| compound | space group | case | method | remark | result |
|---|---|---|---|---|---|
| GaN | - | substitutional As impurity at the N site paired with a F interstitial defect (As_N–F_i), charge 0, spin 1/2, about Cs symmetry, nucleus: Ga with 4 N at 1.93 to 1.95 Å, 4.5 Å from the atom with the most spin, mean of 2 alike | DD-PBE0 on HSE06 geometries | this charge is never the stable one; rough, as it's sensitive to the k-mesh; the isotropic part lacks core polarization | isotropic ⁶⁹Ga hyperfine coupling a -8.19 MHz; axial ⁶⁹Ga hyperfine coupling b (A∥ = a + 2b) 2.08 MHz |
| ferroelectric orthorhombic HfO2 | - | substitutional C impurity at the O site paired with a H interstitial defect (C_O–H_i), charge 0, spin 1/2, on the O site with 3 Hf at a mean 2.10 Å, about C1 symmetry, nucleus: Hf with 6 O at 2.05 to 2.27 Å and 1 C at 2.27 Å, 2.27 Å from the atom with the most spin | PBEsol on HSE06 geometries | this charge is never the stable one; the electron may be partly the host's own; the isotropic part lacks core polarization | isotropic ¹⁷⁷Hf hyperfine coupling a 60.1 MHz; axial ¹⁷⁷Hf hyperfine coupling b (A∥ = a + 2b) 7.04 MHz |
| V2AlC | P63/mmc | substitutional K impurity at the vanadium site (K_V) | DFT-r2SCAN | not checked against measurements | solution energy (against bulk K and bulk V) 7.73 eV |
| β-phase Si3N4(0001) at coverages of 6.0 NH2 nm⁻² and 6.0 NH nm⁻² | - | reaction N-H* + Zr(MeCp)2Me(OMe) → N-Zr(MeCp)2(OMe)* + CH4 (first ligand exchange), 1.50 nm² cell | transition-state theory on r²SCAN+rVV10 | this method missed its lab check on barriers | log10 of the rate constant of crossing the barrier in s⁻¹ (from the adsorbed state, 100 °C) -7.7; log10 of the rate constant of crossing the barrier in s⁻¹ (from the adsorbed state, 200 °C) -3.5; log10 of the rate constant of crossing the barrier in s⁻¹ (from the adsorbed state, 300 °C) -0.7; log10 of the rate constant of crossing the barrier in s⁻¹ (from the adsorbed state, 400 °C) 1.2 |
| ZrI4 on Al-terminated ZrAl3(110) with the ZrAl₃-type (D0₂₃) structure | - | - | rev-vdW-DF2 | this method missed its lab check | adsorption energy (negative if bound) -2.77 eV; formation energy (against Zr(s), HI(g) and H2(g)) -7.85 eV |
| Ru(0001) with 0.25 ML of O in hcp hollows, (2×2) | - | band of the C-H stretch of CH bonded to two C and two Ru (one mode per cell) at the reacting site after the step RuCp2 → C10H9Ru* + H* (RuCp2 dissociates at a C-H bond of a ring), 1.0 nm² cell | DFT-PBEsol | the product may have lower forms | mean length of the stretching bonds 1.107 Å |
| 2H-stacked WSe2 (P63/mmc) in which carbon substitutes for 2.08% of the selenium atoms (impurity density 6.7×10²⁰ cm⁻³) | - | bulk layered crystal, periodic array of neutral dopants, at the undoped r2SCAN+rVV10 lattice, no spin-orbit coupling | LAK on r²SCAN+rVV10 geometries | not checked against measurements | calculated band gap of the undoped host 1.201 eV; calculated gap between the doped cell's filled and empty bands (at the sampled k-points) 0.786 eV |
| hexagonal La2O3 | - | substitutional Cr impurity at the La site (Cr_La), charge -2, spin 5/2, about C1 symmetry, nucleus: O with 4 La at 2.33 to 2.65 Å, 2.89 Å from the atom with the most spin | r²SCAN on HSE06 geometries | this charge is never the stable one; the ground state is unsure; in a test radical the isotropic part was over 25% off the all-electron value | isotropic ¹⁷O hyperfine coupling a -5.04 MHz; axial ¹⁷O hyperfine coupling b (A∥ = a + 2b) -1.22 MHz |
| I2* → 2 I* on the (111) facet of NiSi, Ni/Si-terminated and precovered with 13.0 O per nm² | - | 1.16 nm² cell | harmonic transition-state theory on rev-vdW-DF2 | this method missed its lab check on clean surfaces' barriers; the surface itself rearranges; the layer rearranges into a lower form than its reference; an adsorbed state may be short-lived; the layer has a lower arrangement that the search missed; counts from the reactant's rearranged layer; the top may be too high, as its layer is in a higher form than the reactant's; may include a further rebuilding of the surface; only an estimate, as no saddle converged | log10 of the forward rate constant in s⁻¹ (200 °C) 10.3; log10 of the forward rate constant in s⁻¹ (300 °C) 10.7; log10 of the forward rate constant in s⁻¹ (400 °C) 10.9 |
| normal spinel MgAl2O4 | - | substitutional Sc impurity at the Al site (Sc_Al), with the pure elements as reservoirs | r²SCAN with HSE06 band edges | not checked against measurements | formation energy with Fermi level in mid gap -0.57 eV; most stable charge with Fermi level in mid gap 0.00 e |
| bare (110)-oriented tungsten surface | - | surface W atom (bonded to 10 W, and to 2 C of the adsorbate; level with the adsorbate-free surface's top heavy atom; one of 2 alike) beside intact adsorbed HfCp(NMe2)3, coverage 0.88 per nm² | r²SCAN ΔSCF on r²SCAN+rVV10 geometries | its lab check passed, but had no case like this; partly dissociated, with a bond stretched by over 18% | core-level W 4f7/2 binding energy (from the Fermi level, calibrated to one measured line) 30.99 eV; core-level W 4f7/2 binding-energy shift (relative to the substrate's own line) -0.40 eV; initial-state part of the W 4f7/2 shift (relative to the substrate's own line) -0.30 eV; final-state (screening) part of the W 4f7/2 shift (relative to the substrate's own line) -0.10 eV |
| clean (001) surface of silicon with 2×1 periodicity | - | reaction PH2C(CH3)3(g) → PHC(CH3)3* + H* (dissociative adsorption) at facing atoms of two dimer rows (bare Si and bare Si), 2.36 nm² cell | RPBE//r²SCAN+rVV10 | not checked against measurements; a state with two lone dangling bonds may have a lower, spin-polarized form | reaction energy (from the separated reactants to the product) -1.09 eV |
| Q³ α-cristobalite SiO2(101) surface (4.9 SiOH nm⁻²) | - | band of the antisymmetric deformation of CH3 bonded to Al (8 modes per cell) at the reacting site after the step O-SiMe3* + Al2Me6 → O-Al2Me5* + SiMe4 (earlier: SiMe3(NMe2) binds at O-H and loses NMe2 as HNMe2), 1.6 nm² cell | rev-vdW-DF2 | such values missed their lab check in r2SCAN+rVV10; the product may have lower forms | harmonic wavenumber (intensity-weighted mean) 1416 cm-1 |
| In vacancy near where Al2O3 meets the cation-terminated (001) face of In0.5Ga0.5As | - | 3.3 Å into the In0.5Ga0.5As from interface 2, the lower cation-terminated (001) face of In0.5Ga0.5As against Al2O3, at a site bonded to 4 As | DFT-r2SCAN | one site in one model; one charge is only metastable; the defect moves or rebonds away from this site; includes a wider rearrangement of the stack; the same calculation in HSE06 missed its lab check | transition level above valence band of In0.5Ga0.5As (+1/0) 0.23 eV |
| SiHCl2–Cl bond-breaking step SiHCl3* → SiHCl2* + Cl* on Si-terminated t-MoSi2(112) with 1.8 C6H6 nm⁻² preadsorbed | - | 1.65 nm² cell | harmonic transition-state theory on RPBE//rev-vdW-DF2 | a lower path may have been missed; the saddle is mainly another motion than the bond's breaking | log10 of the reaction probability per collision from the gas (300 °C, if the layer doesn't block it) -11.7 |
| gas-phase protolysis B(CH3)3 + CH3C(O)OH → B(CH3)2(OC(CH3)(O)) + CH4 | - | - | transition-state theory with Eckart tunneling on PBE0-D3(BJ)//ωB97X-D3(BJ) | the same calculation in ωB97M-V missed its lab check on rates | log10 of the rate constant in cm³ molecule⁻¹ s⁻¹ (100 °C, high-pressure limit) -18.4; log10 of the rate constant in cm³ molecule⁻¹ s⁻¹ (200 °C, high-pressure limit) -17.8; log10 of the rate constant in cm³ molecule⁻¹ s⁻¹ (300 °C, high-pressure limit) -17.4; log10 of the rate constant in cm³ molecule⁻¹ s⁻¹ (400 °C, high-pressure limit) -17.0 |
| gas-phase formation of Hf(CH3O)(NH2)3 and CH3OH from Hf(CH3O)2(NH2)2 and NH3 by protonolysis | - | - | transition-state theory with Eckart tunneling on CCSD(T)//ωB97X-D3(BJ) | the same calculation in ωB97M-V missed its lab check on rates; its basis overbinds saddles with such heavy atoms, so the barrier is probably too low | log10 of the rate constant in cm³ molecule⁻¹ s⁻¹ (100 °C, high-pressure limit) -19.4; log10 of the rate constant in cm³ molecule⁻¹ s⁻¹ (200 °C, high-pressure limit) -17.3; log10 of the rate constant in cm³ molecule⁻¹ s⁻¹ (300 °C, high-pressure limit) -16.4; log10 of the rate constant in cm³ molecule⁻¹ s⁻¹ (400 °C, high-pressure limit) -16.0 |
| amorphous In-Ga-Zn oxide (In:Ga:Zn = 2:3:1) | - | Ga atom (bonded to 5 O; 2.31 Å from the defect) at interstitial H (charge +1; as a hydroxyl; nearest metals Ga at 2.3 Å, Ga at 2.6 Å, In at 2.6 Å, In at 3.0 Å and Ga at 3.0 Å) | DFT-r2SCAN | not checked against measurements; a learned potential made the glass; without the cell's charged background, about 0.2 eV higher per unit of positive charge; with the core hole its sign may differ | initial-state Ga 1s binding-energy shift (relative to its element's mean in the defect-free film) 0.27 eV; initial-state Ga 1s binding-energy shift (relative to the same atom without the defect) 0.15 eV |
| Sb solute at the Σ13 (431)/[-111] symmetrical tilt grain boundary of bcc Mo | - | one solute atom per 1.01 nm² | RPBE | only its sign in r2SCAN was checked against measurements | Rice-Wang change in the work of separation per solute atom (negative if embrittling) (solute left where the cleavage finds it) -1.82 eV |
| 2-atom Re nanocluster on the hydroxylated α-Al2O3(0001) surface carrying 15.3 bridging OH per nm² | - | lowest form found, unreacted with the surface | rev-vdW-DF2 | the same calculation in r2SCAN+rVV10 missed its lab check | binding energy per atom against isolated adatoms (positive if bound) 2.17 eV; energy to detach one atom as an isolated adatom 4.33 eV; energy per atom relative to the bulk metal 5.31 eV; binding energy per atom against free atoms (positive if bound) 2.77 eV |
| Ni/Zr(0001) (single adatom) | - | - | DFT-PBEsol | the same calculation in r2SCAN+rVV10 missed its lab check on metal adatoms; one such structure, met by chance | adsorption energy from the free atom, once it has entered or rearranged the surface -5.948 eV |
| a-InGaZnO (In:Ga:Zn = 3:2:1) | - | In atom (bonded to 6 O at 2.12 to 2.23 Å), defect-free, quenched sample 5 | DFT-r2SCAN | such values missed their lab check, which had only other elements; a learned potential made the glass | quadrupole coupling C_Q of ¹¹⁵In 129 MHz; field-gradient asymmetry η 0.51 |
| amorphous Ga-Zn-O with Ga:Zn = 1:5 | - | Ga atom (bonded to 4 O at 1.82 to 1.93 Å), defect-free, quenched sample 6 | HSE06 on r²SCAN geometries | such values missed their lab check; a learned potential made the glass | quadrupole coupling C_Q of ⁷¹Ga 18.3 MHz |
| single Co adatom on the Al_0.75Zn_0.25 top layer of Al(111) | - | - | transition-state theory on RPBE with r²SCAN+rVV10's prefactor | not checked against measurements; the search for paths was incomplete; a lower route may have been missed; the adatom is metastable, as it's lower once it enters or rearranges the surface; a saddle lies slightly off the traced path; functionals disagree on its spin; the added element's arrangement is assumed; the prefactor is assumed, and may be tenfold off; only a scale, as the barrier is under 3 kT | rate per path of exchange with a surface atom (400 °C) 2.3e+11 s⁻¹ |
| single S atom on pristine freestanding graphene | - | - | HSE06-D3(BJ) on r²SCAN+rVV10 geometries | r2SCAN+rVV10 missed the one such barrier measured; bonds of the sheet break open; the atom probably desorbs more easily than it passes; partly strain, at r2SCAN+rVV10's lattice constant | barrier to pass through the sheet from where it lands 9.85 eV |
| 4H-SiC (P63mc) with Ti on 1.56% of the C sites (7.6×10²⁰ cm⁻³) | - | periodic array of neutral dopants, site beside 4 Si (quasi-cubic), at the undoped r2SCAN lattice, site symmetry m, no spin-orbit coupling | TASK on r²SCAN geometries | not checked against measurements | shift of the valence band edge on doping (aligned at the host's cores) -0.086 eV; spectral weight kept by the valence band edge 87 %; share of the valence band edge on Ti 1.3 %; shift of the conduction band edge on doping (aligned at the host's cores) 0.066 eV; spectral weight kept by the conduction band edge 71 %; share of the conduction band edge on Ti 17 % |
| AlHF(a) → AlF(a) + H(a) on the Al-terminated (10-11) face of Ni2Al3 | - | - | optB88-vdW//rev-vdW-DF2 | the same calculation in rev-vdW-DF2 missed its lab check | activation barrier from the adsorbed reactant 0.38 eV |
| H2F3⁻-induced splitting of the Si–N bond of the water-solvated silicon nitride cluster Si(NH2)F2-N(SiH3)2 | - | 3 further explicit waters, etchant at 1 mol/L, associative path | ωB97M-V/SMD//B3LYP-D4 | this method missed its lab check | electronic energy of the third intermediate relative to the separated reactants (adduct) -159.3 kJ/mol; electronic energy of the fourth transition state relative to the separated reactants (2 H transfers) -133.5 kJ/mol; electronic energy of the fourth intermediate relative to the separated reactants (adduct) -181.2 kJ/mol; electronic energy of the fifth transition state relative to the separated reactants (Si-N breaks) -143.3 kJ/mol; electronic energy of the product complex relative to the separated reactants -227.5 kJ/mol |
| vacuum-separated ZrO2 (111) slab containing 6 cation planes and constructed from the non-centrosymmetric orthorhombic structure (space group Pca2_1) | - | polar axis c, with 1 × (OH⁻ added on the positive face and H⁺ added on the negative face), doped with 1 Si for Zr per 46 Å² cell, dopants in the middle layers | r²SCAN+rVV10 | not checked against measurements | mean effective coordination number of Si 4.0; mean bond length of Si 1.660 Å; mean Bader charge of Si 3.19 e; mean change in the bond vectors far from the dopants 0.05 Å |
| freestanding (110)-oriented rutile TiO2 (P42/mnm) film 6 cation layers thick | - | 2×1 cell, bare, doped with 1 Ta for Ti and 1 N for O per 38 Å² cell, dopants in the second cation layer | r²SCAN+rVV10 | not checked against measurements | mean change on doping in the bond vectors of cation layer 1 (counted from the face near the dopants) 0.02 Å; mean change on doping in the bond vectors of cation layer 2 (counted from the face near the dopants) 0.07 Å; mean change on doping in the bond vectors of cation layer 3 (counted from the face near the dopants) 0.03 Å; mean change on doping in the bond vectors of cation layer 4 (counted from the face near the dopants) 0.01 Å; mean change on doping in the bond vectors of cation layer 5 (counted from the face near the dopants) 0.01 Å; mean change on doping in the bond vectors of cation layer 6 (counted from the face near the dopants) 0.00 Å |
| amorphous In-Zn-O with In:Zn = 5:1 | - | In atom (neighbours O at 2.01, 2.04, 2.18, 2.28 and 2.31 Å; nearest metal Zn at 3.06 Å; 2.42 Å from the defect) at an O vacancy (charge +2; the missing O was bonded to 3 In and 1 Zn; nearest metals Zn at 2.1 Å, In at 2.4 Å, In at 2.5 Å, In at 2.6 Å and In at 3.1 Å) | HSE06 ΔSCF on r²SCAN geometries | not checked against measurements; a learned potential made the glass; without the cell's charged background, about 0.2 eV higher per unit of positive charge | core-level In 3d binding-energy shift (relative to its element's mean in the defect-free film) 0.26 eV |
| rutile SnO2 | P42/mnm | substitutional In impurity at the Sn site paired with a H interstitial defect (In_Sn–H_i), charge +1, spin 1/2, about C1 symmetry, nucleus: O with 2 Sn at 2.17 to 2.18 Å and 1 In at 2.30 Å, with the most spin | DFT-HSE06 | - | isotropic ¹⁷O hyperfine coupling a -52.1 MHz; axial ¹⁷O hyperfine coupling b (A∥ = a + 2b) -132 MHz; quadrupole coupling eQVzz/h of ¹⁷O -13.6 MHz; field-gradient asymmetry η 0.28; net spin on the atom (in its Voronoi cell) 0.901 electrons; net s spin on the atom (in its PAW sphere) 0.013 electrons |